Computed values

PBE+D3(BJ) run on Mg4H2O5 (P-3m1), +1.5% uniaxial strain along [1-100] finished: energy relative to the unstrained structure = 1.373 meV/atom, uniaxial normal stress (compression negative) = 3.427 GPa
PET-OMat-S (machine-learned potential) run on Ti3CN2 (P21/m), biaxially strained by -3% in the (001) plane finished: energy relative to the unstrained structure = 31.19 meV/atom, average in-plane stress (σ_xx + σ_yy)/2 (tensile > 0) = -17.71 GPa
GFN1-xTB (tight binding) run on SnSi3C4 (P3m1), biaxially strained by +1% in the (0001) plane finished: energy relative to the unstrained structure = 3.530 meV/atom, average in-plane stress (σ_xx + σ_yy)/2 (tensile > 0) = 4.725 GPa
PBEsol run on PbHgBa (C2/m), biaxially strained by +4.5% in the (001) plane finished: energy relative to the unstrained structure = 25.81 meV/atom, average in-plane stress (σ_xx + σ_yy)/2 (tensile > 0) = 2.721 GPa
PBEsol run on Ni4SiGe3 (Pm), biaxially strained by +2% in the (100) plane (remark: doubtful) finished: energy relative to the unstrained structure = 6.952 meV/atom
PBE run on SiGe (Pmma), -1% biaxial strain in the (001) plane finished: energy relative to the unstrained structure = 2.136 meV/atom, average in-plane stress (σ_xx + σ_yy)/2 (tensile > 0) = -1.501 GPa
PET-OMAD-S (machine-learned potential) run on Mg2CdZnS4 (Pm), +1.5% biaxial strain in the (010) plane finished: energy relative to the unstrained structure = 3.180 meV/atom, average in-plane stress (σ_xx + σ_yy)/2 (tensile > 0) = 1.503 GPa
PET-OMat-S (machine-learned potential) run on NiCO3 (R-3c), -1% uniaxial strain along [11-20] finished: energy relative to the unstrained structure = 0.699 meV/atom, uniaxial normal stress (compression negative) = -2.357 GPa
PBE run on 4H-SiC (P63mc), -1.6% uniaxial strain along [0001] finished: energy relative to the unstrained structure = 4.781 meV/atom, uniaxial normal stress (compression negative) = -8.565 GPa
rVV10 run on hexagonal GeSb4Te7 (P-3m1), -2.4% biaxial strain in the (0001) plane, other dimensions held finished: energy relative to the unstrained structure = 11.94 meV/atom, average in-plane stress (σ_xx + σ_yy)/2 (tensile > 0) = -2.539 GPa
MACE-MPA-0 (machine-learned potential) run on Cd5ZnP2BiAs (Amm2), biaxially strained by +1.5% in the (001) plane finished: energy relative to the unstrained structure = 1.952 meV/atom, average in-plane stress (σ_xx + σ_yy)/2 (tensile > 0) = 0.759 GPa
PBEsol+D3(BJ) run on tetragonal GeO2, uniaxial [100] strain of +1% finished: energy relative to the unstrained structure = 0.492 meV/atom, uniaxial normal stress (compression negative) = 1.710 GPa
MS2 run on AgCrSeTe (R3m), +3% biaxial strain in the (0001) plane (remark: doubtful: it includes the strain energy of another functional's geometry) finished: energy relative to the unstrained structure = 7.682 meV/atom
PBEsol run on Nb2PbBa3O9 (P63/mmc), +1% biaxial strain parallel to (0001), zero out-of-plane strain finished: energy relative to the unstrained structure = 1.967 meV/atom, average in-plane stress (σ_xx + σ_yy)/2 (tensile > 0) = 2.068 GPa
PBE+D3(BJ) run on Mo2S2SeTe (P3m1), +3% biaxial strain parallel to (0001), zero out-of-plane strain finished: energy relative to the unstrained structure = 23.52 meV/atom, average in-plane stress (σ_xx + σ_yy)/2 (tensile > 0) = 6.293 GPa
MACE-MPA-0 (machine-learned potential) run on SnTiBa2O6 (P4/mmm), biaxially strained by +1% in the (001) plane finished: energy relative to the unstrained structure = 2.333 meV/atom, average in-plane stress (σ_xx + σ_yy)/2 (tensile > 0) = 2.639 GPa
r²SCAN+rVV10 run on PdN6H12O4 (C2/m), +3.6% biaxial strain in the (001) plane finished: energy relative to the unstrained structure = 2.052 meV/atom, average in-plane stress (σ_xx + σ_yy)/2 (tensile > 0) = 1.434 GPa
PET-OMat-S (machine-learned potential) run on RuCoNi2Si8 (P4mm), -0.5% biaxial strain in the (001) plane finished: energy relative to the unstrained structure = 0.247 meV/atom, average in-plane stress (σ_xx + σ_yy)/2 (tensile > 0) = -0.593 GPa
MACE-MPA-0 (machine-learned potential) run on SnSiO4 (P-421m), biaxially strained by +0.75% in the (001) plane finished: energy relative to the unstrained structure = 1.160 meV/atom, average in-plane stress (σ_xx + σ_yy)/2 (tensile > 0) = 2.388 GPa
r²SCAN+D3(BJ) run on Bi3SbTe6 (R3m), biaxially strained by -1.5% in the (0001) plane finished: energy relative to the unstrained structure = 3.495 meV/atom, average in-plane stress (σ_xx + σ_yy)/2 (tensile > 0) = -1.088 GPa
PBEsol run on GaIn2P2As (P3m1), biaxially strained by +3% in the (10-10) plane finished: energy relative to the unstrained structure = 16.28 meV/atom, average in-plane stress (σ_xx + σ_yy)/2 (tensile > 0) = 3.518 GPa
SevenNet-0 (machine-learned potential) run on IrRu6 (P-3m1), biaxially strained by +1.6% in the (10-10) plane finished: energy relative to the unstrained structure = 2.623 meV/atom, average in-plane stress (σ_xx + σ_yy)/2 (tensile > 0) = 2.060 GPa
r²SCAN run on GeBiSbTe4 (C2/m), biaxially strained by +1% in the (010) plane finished: energy relative to the unstrained structure = 1.598 meV/atom, average in-plane stress (σ_xx + σ_yy)/2 (tensile > 0) = 0.773 GPa
PET-OMat-S (machine-learned potential) run on TiTaSi4 (F222), -1% biaxial strain in the (010) plane finished: energy relative to the unstrained structure = 3.956 meV/atom, average in-plane stress (σ_xx + σ_yy)/2 (tensile > 0) = -4.476 GPa
PET-MAD-S 1.6 (machine-learned potential) run on Rh6ScC2Se2 (Pm), biaxially strained by +3% in the (010) plane finished: energy relative to the unstrained structure = 10.88 meV/atom, average in-plane stress (σ_xx + σ_yy)/2 (tensile > 0) = 3.928 GPa
GFN1-xTB (tight binding) run on fluorite-type CoSi2 (Fm-3m), -0.8% biaxial strain in the (001) plane finished: energy relative to the unstrained structure = 0.888 meV/atom, average in-plane stress (σ_xx + σ_yy)/2 (tensile > 0) = -1.247 GPa
r²SCAN run on AlGa5As6 (R3), biaxially strained by +3.6% in the (0001) plane finished: energy relative to the unstrained structure = 29.88 meV/atom, average in-plane stress (σ_xx + σ_yy)/2 (tensile > 0) = 5.449 GPa
PBE run on AlGaNP (P3m1), [11-20] axis strained by +2.4%, remaining dimensions unchanged finished: energy relative to the unstrained structure = 4.462 meV/atom, uniaxial normal stress (compression negative) = 3.614 GPa
WC run on orthorhombic TiCaO3 (Pnma), uniaxial [001] strain of -1% finished: energy relative to the unstrained structure = 0.901 meV/atom, uniaxial normal stress (compression negative) = -2.429 GPa
PET-OMAD-S (machine-learned potential) run on CuAgSe (P4/nmm), [110] axis strained by +1.5%, remaining dimensions unchanged finished: energy relative to the unstrained structure = 1.183 meV/atom, uniaxial normal stress (compression negative) = 1.435 GPa
Stillinger-Weber (force field) run on Zn7S4Se3 (R3m), +0.75% biaxial strain in the (0001) plane finished: energy relative to the unstrained structure = 0.984 meV/atom, average in-plane stress (σ_xx + σ_yy)/2 (tensile > 0) = 0.990 GPa
CHGNet 0.3.0 (machine-learned potential) run on In2PAs (P-4m2), biaxially strained by +0.5% in the (001) plane finished: energy relative to the unstrained structure = 0.155 meV/atom, average in-plane stress (σ_xx + σ_yy)/2 (tensile > 0) = 0.166 GPa